Simulation summary

Q: What does DFT (PBEsol) give for monoclinic Ba3Sr2Ca in Pm?
A: The mean distance from Ba to its 12 nearest neighbours is 4.216 Å and the mean distance from Sr to its 12 nearest neighbours is 4.213 Å.

Task: estimate the DFT (PBEsol) result for monoclinic BaCa3Zn4Sn4 in C2/m.
Answer: mean distance from Ba to its 12 nearest neighbours 3.531 Å and mean distance from Ca to its 12 nearest neighbours 3.320 Å

Task: estimate the DFT (PBEsol) result for monoclinic BaSr5Au4Zn4As8 in C2/m.
Answer: mean distance from Ba to its 12 nearest neighbours 3.381 Å and mean distance from Sr to its 12 nearest neighbours 3.343 Å